Simulation summary

hybrid DFT (HSE06) predicts that W8Ge2GaSi13 [I4mm] (close pair) (remark: doubtful: it includes the strain energy of another functional's geometry) has a pair interaction energy E_int (negative values indicate attraction) of 0.166 eV.
MACE-MPA-0 (machine-learned potential) predicts that TaMoWAl [No. 139] has an aggregate shear-wave velocity VS of 2.321 km/s and an elastic Debye temperature θD of 306.4 K.
r2SCAN+SOC gives BaSr₂Cu [No. 166] a calculated bandgap of 0.0 eV.
hybrid DFT (HSE06) predicts that Rb₂TeCl₄I₂ [No. 87] has a cell volume per atom of 38 A^3/atom.
r2SCAN+rVV10 gives the H(O) defect (site 1 of 3) in Ruddlesden-Popper Sr₃Fe₂O₇ (on 1 of 28 sublattice sites) (remark: doubtful: it includes the strain energy of another functional's geometry) a substitutional energy of 2.1 eV.
DFT-PBEsol gives the V(Ni)⁰ defect (next to 6 Al and 4 Ni) in CaNi₅Al₇ [No. 44] (cell size N_atoms = 26) an average DOS within approximately ±0.4 eV of the Fermi level of 0.485 states/eV per atom.
DFT-PBEsol gives the (100) surface of Zn2In3 [P4/mbm] (10.8 Å film) (remark: doubtful) an average DOS within approximately ±0.2 eV of the Fermi level of 0.450 states/eV per atom.
hybrid DFT (HSE06) gives the Zr(Se) defect in strontium selenite [No. 62] (on 1 of 8 sublattice sites) a calculated largest Eg near the Fermi energy of 5.310 eV and a calculated electronic gap between occupied and empty levels of 5.310 eV.